Computed values

| formula | space group | case | theory | mean distance to the nearest neighbour [Å] | distance between the film's outermost nuclei [Å] | shortest distance between two atoms [Å] |
|---|---|---|---|---|---|---|
| CsKBr2 | R-3m | (11-20) surface, 9.9 Å film | PBE | 3.328 | 7.613 | 3.205 |
| TaNb | Cmme | (010) surface, 9.4 Å film | PBE | 2.777 | 6.843 | 2.764 |
| TaV | Cmmm | (100) surface plane, 6.4 Å film | PBE | 2.614 | 4.698 | 2.559 |
| RuSeTe | Pmn2_1 | (100) surface plane, 3.9 Å film | PBE | 2.401 | 2.705 | 2.343 |